DFT results

| compound | space group | theory | result | measured |
|---|---|---|---|---|
| SrLa4Al5 | P4/mmm | r2SCAN | mean Bader basin volume (Sr) 21.1 Å³; mean Bader basin volume (La) 25.6 Å³; mean Bader basin volume (Al) 32.0 Å³ | - |
| Ti$_5$VSb$_2$ | P$\bar{4}$m2 | r2SCAN | largest spin moment within a sphere 1.70 μB | - |
| CaPb$_3$I$_2$Br$_6$ | C2/m | r2SCAN+rVV10 | field gradient Vzz (Ca) -0.88 ×10²¹ V/m²; field gradient's asymmetry (Ca) 0.56; quadrupole coupling size (Ca) 0.868 MHz; highest NQR line (Ca) 0.180 MHz; field gradient Vzz (I) 25.0 ×10²¹ V/m²; field gradient's asymmetry (I) 0.87 | - |
| YAu$_2$Al$_2$ | P4/nmm | r2SCAN | shear modulus 40.2 GPa; Young's modulus 108 GPa; Poisson ratio 0.34; density 9.16 g/cm³; hydrostatic bulk modulus 113 GPa; universal anisotropy index 0.17 | - |
| ScMgGa4 | Immm | r2SCAN | resistivity times mean free path along worst axis 22.2 ×10⁻¹⁶ Ω m² | - |
| MnS$_2$ | Pmn2$_1$ | r2SCAN+rVV10 shifted to the HSE06 gap | refractive index at 589 nm (along a) 3.82; refractive index at 589 nm (along b) 4.50; refractive index at 589 nm (along c) 3.63 | MnS2 (hauerite, Pa-3): refractive index = 2.69 (at 671 nm), refractive index = 2.69 (single crystal, at 671 nm, lithium light) |
| RaSrMn$_2$O$_6$ | P6$_3$/mmc | r2SCAN+U | nearest neighbours (Mn–O) 1.90 Å; nearest neighbours (Sr–O) 2.80 Å; nearest neighbours (Ra–O) 2.82 Å | - |
| Sr$_3$Au$_2$Ge$_2$ | C2/m | r2SCAN | formation energy -0.74 eV/atom | - |
| ZrPt6Sn | P4/mmm | r2SCAN | bulk modulus 226 GPa | - |
| Er2Zn(SO4)2(TeO3)2 | P-1 | r2SCAN | formation energy -2.09 eV/atom | - |
| Zn(C$_2$NF$_3$)$_2$(AsF$_6$)$_2$ | P2$_1$/c | r2SCAN+rVV10 | elastic constant (C46) 1.9 GPa | - |
| AuSc6Se3S2 | C2/m | r2SCAN | colour CIELAB (L*) 75; colour CIELAB (a*) 1; colour CIELAB (b*) 13; colour CIELAB (C*) 13 | - |